{"compound": "Cu adatom on free-standing 1H-MoSe2 monolayer with a Mo monovacancy", "system": "landing site, 80 atoms in the sheet supercell", "method": "r²SCAN+rVV10", "remark": "the spin state depends on the k-mesh", "highest filled level relative to the vacuum (on the atom's side) [eV]": -5.22, "lowest empty level relative to the vacuum (on the atom's side) [eV]": -4.96}
{"compound": "one Sb atom on free-standing monolayer h-BN with a divacancy", "system": "where it lands, in a periodic sheet of 70 atoms", "method": "HSE06+rVV10 on r²SCAN+rVV10 geometries", "highest filled level relative to the vacuum (on the atom's side) [eV]": -4.98, "lowest empty level relative to the vacuum (on the atom's side) [eV]": -3.18}
{"compound": "Ni adatom on free-standing single-layer 1H-MoS2 under 2% biaxial tensile strain, with one S vacancy in the top face and one in the bottom face as close as possible", "system": "landing site, 79 atoms in the sheet supercell", "method": "r²SCAN+rVV10", "highest filled level relative to the vacuum (on the atom's side) [eV]": -5.81, "lowest empty level relative to the vacuum (on the atom's side) [eV]": -4.83}
{"compound": "Na adatom on free-standing 1H-MoTe2 monolayer with a Mo monovacancy", "system": "landing site, 62 atoms in the sheet supercell", "method": "HSE06+rVV10 on r²SCAN+rVV10 geometries", "highest filled level relative to the vacuum (on the atom's side) [eV]": -4.46, "lowest empty level relative to the vacuum (on the atom's side) [eV]": -3.58}
{"compound": "one Bi atom on free-standing monolayer h-BN with a six-atom hole (one ring) whose 6 rim atoms each carry one H", "system": "landing site, 72 atoms in the sheet supercell", "method": "r²SCAN+rVV10", "highest filled level relative to the vacuum (on the atom's side) [eV]": -5.49, "lowest empty level relative to the vacuum (on the atom's side) [eV]": -2.91}
{"compound": "lone copper atom on a free-standing one-layer 1H-WS2 membrane with one missing S atom in the top face", "system": "adsorbed state reached from the upper face, periodic substrate layer of 80 atoms", "method": "HSE06+rVV10 on r²SCAN+rVV10 geometries", "highest filled level relative to the vacuum (on the atom's side) [eV]": -5.16, "lowest empty level relative to the vacuum (on the atom's side) [eV]": -4.29}
{"compound": "lone tantalum atom on a free-standing one-layer 1H-WS2 membrane with one missing S atom in the top face", "system": "adsorbed state reached from the upper face, periodic substrate layer of 80 atoms", "method": "r²SCAN+rVV10", "highest filled level relative to the vacuum (on the atom's side) [eV]": -4.50, "lowest empty level relative to the vacuum (on the atom's side) [eV]": -3.77}
{"compound": "single Hf atom on free-standing monolayer 1H-WS2 with one S of the top layer substituted by O", "system": "adsorbed state reached from the upper face, periodic substrate layer of 81 atoms", "method": "HSE06+rVV10 on r²SCAN+rVV10 geometries", "highest filled level relative to the vacuum (on the atom's side) [eV]": -4.38, "lowest empty level relative to the vacuum (on the atom's side) [eV]": -3.64}
{"compound": "Ru (single atom) / free-standing 1L h-BN with divacancy", "system": "landing site, 70 atoms in the sheet supercell", "method": "HSE06+rVV10 on r²SCAN+rVV10 geometries", "highest filled level relative to the vacuum (on the atom's side) [eV]": -5.59, "lowest empty level relative to the vacuum (on the atom's side) [eV]": -3.01}
{"compound": "one Fe atom on defect-free freestanding single-layer GaS", "system": "landing site, 64 atoms in the sheet supercell", "method": "HSE06+rVV10 on r²SCAN+rVV10 geometries", "highest filled level relative to the vacuum (on the atom's side) [eV]": -4.02, "lowest empty level relative to the vacuum (on the atom's side) [eV]": -3.53}
{"compound": "free-standing pristine monolayer 1H-MoTe2", "method": "r²SCAN+rVV10", "highest filled level relative to the vacuum [eV]": -5.07, "lowest empty level relative to the vacuum [eV]": -3.90}
{"compound": "one Al atom on free-standing monolayer 1H-WS2 with two neighbouring empty S columns", "system": "where it lands, in a periodic sheet of 77 atoms", "method": "r²SCAN+rVV10", "highest filled level relative to the vacuum (on the atom's side) [eV]": -5.65, "lowest empty level relative to the vacuum (on the atom's side) [eV]": -4.90}
{"compound": "one Sb atom on defect-free freestanding single-layer 1H-WS2", "system": "landing site, 81 atoms in the sheet supercell", "method": "HSE06+rVV10 on r²SCAN+rVV10 geometries", "highest filled level relative to the vacuum (on the atom's side) [eV]": -5.77, "lowest empty level relative to the vacuum (on the atom's side) [eV]": -3.81}
{"compound": "one V atom on free-standing monolayer 1H-MoS2 with one S vacancy in the upper face", "system": "where it lands from above, in a periodic sheet of 80 atoms", "method": "r²SCAN+rVV10", "highest filled level relative to the vacuum (on the atom's side) [eV]": -5.40, "lowest empty level relative to the vacuum (on the atom's side) [eV]": -4.38}
{"compound": "one iridium atom on an unsupported 1H-MoS2 monolayer with two neighbouring sulfur vacancies on the upper side", "system": "adsorbed state reached from the upper face, periodic substrate layer of 79 atoms", "method": "HSE06+rVV10 on r²SCAN+rVV10 geometries", "highest filled level relative to the vacuum (on the atom's side) [eV]": -5.91, "lowest empty level relative to the vacuum (on the atom's side) [eV]": -4.72}
{"compound": "one Ag atom on suspended single-layer 1H-MoSe2 with a vacancy cluster of one Mo plus its six nearest-neighbour Se atoms", "system": "landing site, 74 atoms in the sheet supercell", "method": "HSE06+rVV10 on r²SCAN+rVV10 geometries", "highest filled level relative to the vacuum (on the atom's side) [eV]": -5.58, "lowest empty level relative to the vacuum (on the atom's side) [eV]": -5.18}
{"compound": "Co adatom on free-standing 1H-WSe2 monolayer with a W monovacancy", "system": "adsorbed state reached from the upper face, periodic substrate layer of 80 atoms", "method": "r²SCAN+rVV10", "highest filled level relative to the vacuum (on the atom's side) [eV]": -4.98, "lowest empty level relative to the vacuum (on the atom's side) [eV]": -4.45}
{"compound": "one Ta atom on free-standing monolayer 1H-MoS2 with two neighbouring empty S columns", "system": "where it lands, in a periodic sheet of 77 atoms", "method": "HSE06+rVV10 on r²SCAN+rVV10 geometries", "highest filled level relative to the vacuum (on the atom's side) [eV]": -5.67, "lowest empty level relative to the vacuum (on the atom's side) [eV]": -4.76}
{"compound": "one aluminum atom on an unsupported 1H-MoS2 monolayer with two neighbouring sulfur vacancies on the upper side", "system": "adsorbed state reached from the upper face, periodic substrate layer of 79 atoms", "method": "r²SCAN+rVV10", "highest filled level relative to the vacuum (on the atom's side) [eV]": -5.33, "lowest empty level relative to the vacuum (on the atom's side) [eV]": -4.86}
{"compound": "one Ir atom on free-standing monolayer h-BN with a divacancy", "system": "where it lands, in a periodic sheet of 70 atoms", "method": "r²SCAN+rVV10", "highest filled level relative to the vacuum (on the atom's side) [eV]": -5.04, "lowest empty level relative to the vacuum (on the atom's side) [eV]": -4.08}
{"compound": "lone rhenium atom on a free-standing one-layer 1H-WS2 membrane with one missing S atom in the top face", "system": "adsorbed state reached from the upper face, periodic substrate layer of 80 atoms", "method": "HSE06+rVV10 on r²SCAN+rVV10 geometries", "highest filled level relative to the vacuum (on the atom's side) [eV]": -5.86, "lowest empty level relative to the vacuum (on the atom's side) [eV]": -3.68}
{"compound": "one Ni atom on free-standing pristine monolayer h-BN, at 4% biaxial tension", "system": "where it lands, in a periodic sheet of 72 atoms", "method": "r²SCAN+rVV10", "highest filled level relative to the vacuum (on the atom's side) [eV]": -4.32, "lowest empty level relative to the vacuum (on the atom's side) [eV]": -2.64}
{"compound": "Sn adatom on free-standing 1H-MoS2 monolayer with a Mo monovacancy", "system": "landing site, 80 atoms in the sheet supercell", "method": "r²SCAN+rVV10", "highest filled level relative to the vacuum (on the atom's side) [eV]": -5.47, "lowest empty level relative to the vacuum (on the atom's side) [eV]": -5.08}
{"compound": "single Ru adatom on suspended single-layer 1H-MoS2 containing one S vacancy in its upper face, at 2% biaxial tension", "system": "adsorbed state reached from the upper face, periodic substrate layer of 80 atoms", "method": "HSE06+rVV10 on r²SCAN+rVV10 geometries", "highest filled level relative to the vacuum (on the atom's side) [eV]": -6.03, "lowest empty level relative to the vacuum (on the atom's side) [eV]": -4.46}